First-principles data

1. monoclinic PbB2S2OF2 (Cm, #8): rVV10 V/N 16 A^3/atom
2. trigonal CaMg5Bi4 (P-3m1, #164): DFT-r2SCAN theoretical smallest direct gap 0.695 eV